Crystal & Space group & Case & Method & Remark & E$_f$ [eV] \\
\hline
HfSiO4 & Cmmm & neutral Si vacancy, 24-atom cell, from the pure elements & MACE-MPA-0 (machine-learned potential) & - & 11.9 \\
YScAl$_4$N$_6$ & Cm, No. 8 & neutral Al vacancy (site 2 of 2), pure-element reservoirs, 36-atom supercell & SevenNet-0 (machine-learned potential) & - & 7.8 \\
Al$_3$N$_2$As & Imm2, No. 44 & neutral antisite As on the Al sublattice (4-fold site), pure-element reservoirs, 30-atom supercell & r²SCAN+SOC & doubtful: it includes the strain energy of another functional's geometry & 2.9 \\
Sc$_3$In$_4$GaBAl$_3$N$_{12}$ & P3, No. 143 & neutral In vacancy (site 3 of 4), pure-element reservoirs, 24-atom supercell & SevenNet-l3i5 (machine-learned potential) & - & 5.6 \\
GeSi5 & I-4m2 & neutral Si vacancy (site 3 of 3), 30-atom cell, Ge-rich & PET-MAD-S 1.6 (machine-learned potential) & - & 3.6 \\
ordered Ta$_{0.5}$Nb$_{0.5}$Al$_3$ & Cmmm, No. 65 & neutral Al vacancy (site 1 of 3), -0.75% biaxial strain in the (010) plane ({001} in the parent tetragonal cell), 32-atom supercell, referenced to the pure elements & PBE & doubtful: it includes the strain energy of another functional's geometry & 2.0 \\
CoF2 & P42/mnm & neutral Li interstitial, under -1.6% of biaxial strain in the (001) plane, 24-atom cell, F-rich & PW91 & doubtful: it includes the strain energy of another functional's geometry & -1.3 \\
Si3Sn & P-4m2 & neutral Li interstitial, under +1.6% of biaxial strain in the (001) plane, 32-atom cell, Si-rich & MACE-MPA-0 (machine-learned potential) & - & -0.3 \\